DFT results

formula  symmetry  system  functional  remark  result
alpha-quartz SiO2  P3221  Zr on Si's site next to interstitial Cu, charge +2, spin 1/2, about C1 symmetry, nucleus: O with 2 Si at 1.62 to 1.65 Å, 2.62 Å from the atom with the most spin  DFT-HSE06  -  ¹⁷O HFC principal value Aii (lowest in magnitude) -7.07 MHz; ¹⁷O principal hyperfine coupling constant (middle by magnitude) -7.18 MHz; oxygen-17 hyperfine interaction tensor eigenvalue farthest from zero -14.5 MHz; A_iso^core(¹⁷O) 1.54 MHz
solid Cd(C6H10NS2)2(py) (C6H10NS2 has SMILES S=C([S-])N1CCCCC1)  -  molecular crystal, space group P21/c, 4 formula units per primitive cell  r2SCAN-D4//rev-vdW-DF2  the same calculation in rev-vdW-DF2 missed its lab check on differences between like compounds  static sublimation energy without vibrational contributions 187.5 kJ/mol; ΔH_sub(298 K) estimated as ΔE_static − 2RT 182.5 kJ/mol; D4 contribution to ΔE_sub (static) 111.5 kJ/mol
reaction Hf(NH2)Cp2* → HfCp2* + NH2* on Hf/N-terminated HfN(100)  -  -  r2SCAN+rVV10//rev-vdW-DF2  the same calculation in rev-vdW-DF2 missed its lab check  reaction barrier measured from the adsorbed reactant 1.22 eV
hydroxylated rutile SnO2(110), with 4.7 terminal OH and 4.7 bridging OH per nm²  -  reaction O-In(NMe2)2* + H2O → O-In(NMe2)(OH)* + HNMe2 (co-reactant's ligand exchange; following O-H* + In(NMe2)3 → O-In(NMe2)2* + HNMe2; the grafted In is bonded to one O and one OH of the surface), 1.29 nm² cell  r2SCAN+rVV10  sensitive to the slab's thickness; the starting fragment isn't quite the equation's  zero-point energy correction to the activation energy from the adsorbed state -0.08 eV; zero-point vibrational energy (ZPVE) correction to the TS energy, relative to the separated reactants 0.02 eV; ZPE contribution to the adsorption energy of the precursor state before reaction 0.10 eV; ΔE_ZPE of the overall reaction, from separated reactants to separated products 0.07 eV
LaF₃ (0001)  -  top La atom (originally bonded to 9 F) carrying 2 OH (the surface has 2 F fewer), lateral cell area of 1.33 nm²  r2SCAN+rVV10  -  QTAIM charge of the La atom 2.37 e; total Bader charge on the ligands -1.49 e; distance the La atom is displaced outwards 0.02 Å; shortest bond length between the La atom and the surface 2.42 Å; number of unbroken bonds between the La atom and the surface 7
4H-SiC  P63mc  Ga on Si's site next to Ga on Si's site, 4H polytype, charge -1, spin 1/2, on the hexagonal site of Si and the hexagonal site of Si, about Cs symmetry, nucleus: Ga with 4 C at 1.98 to 2.03 Å, part of the defect, 2.01 Å from the atom with the most spin, mean of 2 alike  DFT-HSE06  the isotropic part lacks core polarization  smallest-magnitude principal value of the ⁶⁹Ga hyperfine tensor -71.5 MHz; ⁶⁹Ga principal hyperfine coupling constant (second largest in magnitude) -145 MHz; principal value of A(⁶⁹Ga) with the greatest magnitude -148 MHz
wurtzite AlN  P63mc  Tc on Al's site, charge -1, spin 5/2, about C3v symmetry  DD-PBE0 on HSE06 geometries  -  total aluminum spin population 0.33 electrons; total nitrogen spin population 0.90 electrons; total technetium spin population 3.77 electrons
Ru  #194  cleavage along a (0001) plane doped with Cu at Ru sites, 15.79 Cu atoms/nm² (1 per primitive in-plane cell), charge-neutral supercell, cleaved between atomic layers 2.13 Å apart  r2SCAN+rVV10 on r2SCAN geometries  the same calculation in r2SCAN missed its lab check  E_seg per Cu atom (bulk → relaxed cleavage surface, negative values weaken cohesion) -0.75 eV; change in relaxed work of separation ΔW_sep/W_sep,0 relative to the pure crystal -29.4 %